First-principles data

Formula  Case  Functional  Remark  ²⁷Al isotropic hyperfine coupling constant [MHz]  Axial part b of the aluminum-27 hyperfine interaction (A∥ = A_iso + 2b) [MHz]
corundum (aluminum(III) oxide)  interstitial molybdenum (Mo_i), charge +1, spin 1/2, about Ci symmetry, nucleus: Al with 6 O at 1.80 to 2.17 Å and 1 Mo at 2.26 Å, 2.26 Å from the atom with the most spin, mean of 2 alike  DD-PBE0 on HSE06 geometries  the isotropic part lacks core polarization  -24.2  0.71